First-principles data

Li₄Ba₃Bi₄ (space group C2/m), neutral Liᵢ, 33-site supercell, all Δμ = 0 relative to the elemental phases | MACE-MPA-0 (machine-learned potential) | formation enthalpy: 0.16 eV
MgAuIn (space group F4̄3m) | HISS (remark: doubtful) | D(E) averaged from about 0.4 eV below to about 0.4 eV above EF: 0.385 states/eV per atom
Hf₄NbC₄N (space group R3̄m) | DFT-r2SCAN | unit-cell edge length a: 3.247 Å | unit cell dimension c: 39.64 Å
L12 VRh₃, Ti_V, 1 in every 8 substituted | r²SCAN+SOC | D(E) averaged from about 0.4 eV below to about 0.4 eV above EF: 0.671 states/eV per atom
LaCu2Au (space group Cmcm) | optB86b-vdW (remark: doubtful: it includes the strain energy of another functional's geometry) | mixing enthalpy with respect to P63/mmc LaAu₃ and P63/mmc LaCu₃: -25.87 meV per atom
Ti2Ir2In (space group P4/mbm) | r²SCAN+SOC | D(E) averaged from about 0.4 eV below to about 0.4 eV above EF: 0.573 states/eV per atom
FeCo₃Ge (space group Cmcm), (001)-oriented surface, 7.9 Å thick layer | DFT-HSE06 (remark: doubtful: it includes the strain energy of another functional's geometry) | surface formation energy: 1.86 J/m^2
YCuSe₂ (space group P2₁/c), La_Y, 1 in every 8 substituted | PET-MAD-S 1.6 (machine-learned potential) | substitution energy E_sub: -0.36 eV
TaCo₂Ni (space group I4̄m2) | DFT (LDA) | D(E) averaged from about 0.2 eV below to about 0.2 eV above EF: 1.013 states/eV per atom | average electron speed at the Fermi level: 1.930 10⁵ m/s | spin polarisation near the Fermi level: -44.90 % | maximum spin magnetic moment on a single atom: 0.734 Bohr magnetons
Nb₅Ru₃ (space group P4/mmm), neutral Nb_Ru (site 2 of 2), 32 atoms/cell | DFT-HSE06 | D(E) averaged from about 0.4 eV below to about 0.4 eV above EF: 0.697 states/eV per atom
BaSrW₂O₈ (space group I4̄m2) | HISS+SOC (remark: doubtful) | hole conductivity effective mass (directional harmonic mean): 2.585 m₀
HfVTa₂Ge₂ (space group I4mm) | DFT-HSE06 | D(E) averaged from about 0.4 eV below to about 0.4 eV above EF: 0.318 states/eV per atom
Hf2In (space group P21/m) | DFT-r2SCAN | average volume per atom: 21.7 Å^3/atom
SrIrGe₃ (space group I4mm), (100)-oriented surface, 11.1 Å thick layer | DFT-PBEsol | work function φ: 3.98 eV
Au₂Zn₃ (space group Fdd2), (100)-oriented surface, 9.2 Å thick layer | PET-MAD-S 1.6 (machine-learned potential) | surface formation energy: 0.82 J/m^2
cubic lanthanum oxide (space group Ia3̄), Sr_La (site 1 of 2), 1 in every 16 substituted | DFT-r2SCAN | substitution energy E_sub: 4.16 eV
Se₂S (space group P2₁) | r²SCAN+D3(BJ) | unit-cell edge length a: 4.116 Å | b-axis length: 8.276 Å | unit cell dimension c: 4.760 Å
Ca₆NiSb₂ (space group P6̄2m), (101̄0)-oriented surface, 14.2 Å thick layer | DFT-HSE06 | calculated band gap Eg: 0.00 eV
Co₂AuCu₃Sn₆ (space group P312) | DFT-r2SCAN | ΔHf: 0.03 eV atom⁻¹
Pb4CdTe2S3 (space group Immm) | MACE-MPA-0 (machine-learned potential) | average volume per atom: 29.6 Å^3/atom
Mg₄Pt₂PdAu (space group R3̄m), (101̄0)-oriented surface, 5.2 Å thick layer | DFT-HSE06 | D(E) averaged from about 0.2 eV below to about 0.2 eV above EF: 0.275 states/eV per atom
In₆Sn (space group R3̄), Pb_Sn, 1 in every 5 substituted | r²SCAN-L (remark: doubtful: it includes the strain energy of another functional's geometry) | substitution energy E_sub: -0.01 eV
Ba₂Pd₃AgSb₄ (space group P4̄m2), neutral Bᵢ, 30-site supercell, all Δμ = 0 relative to the elemental phases | DFT-PBEsol | formation enthalpy: 1.75 eV
Sc₃Au₂Cu (space group P4/mmm), (110)-oriented surface, 11.7 Å thick layer | SevenNet-0 (machine-learned potential) | surface formation energy: 0.88 J/m^2
MoPt₄ (space group I4/m) | PET-OMat-S (machine-learned potential) | ΔHf: -0.30 eV atom⁻¹
AsSe₂ (space group C2/m), Sb_Se (site 3 of 4), 1 in every 24 substituted | PET-OMAD-S+D3(BJ) (machine-learned potential) | substitution energy E_sub: 0.52 eV
MnFe₅ (space group P6/mmm) | WC | D(E) averaged from about 0.4 eV below to about 0.4 eV above EF: 1.466 states/eV per atom
CoCu₇ (space group P2/m), Fe_Cu (site 4 of 5), 1 in every 28 substituted | vdW-DF-cx | D(E) averaged from about 0.4 eV below to about 0.4 eV above EF: 0.550 states/eV per atom | spin polarisation near the Fermi level: -41.96 % | total spin magnetic moment of the cell: 8.309 Bohr magnetons | maximum spin magnetic moment on a single atom: 2.663 Bohr magnetons
Zr₂Al₂Si₂C₅ (space group R3̄m), B_C (4-fold site), 1 in every 15 substituted | r²SCAN+D3(BJ) | D(E) averaged from about 0.4 eV below to about 0.4 eV above EF: 0.108 states/eV per atom
TiNiAl₂ (space group Cmcm), (001)-oriented surface, 12.5 Å thick layer | MACE-MPA-0 (machine-learned potential) | surface formation energy: 1.91 J/m^2
ZrTi₅C₆ (space group C2/m), B_C (site 1 of 2), 1 in every 18 substituted | DFT-PBEsol | substitution energy E_sub: 1.05 eV
Pt₇ZnSi₂ (space group I4/mmm), neutral Zn_Pt (12-fold site), 30 atoms/cell | DFT-HSE06 | D(E) averaged from about 0.4 eV below to about 0.4 eV above EF: 0.266 states/eV per atom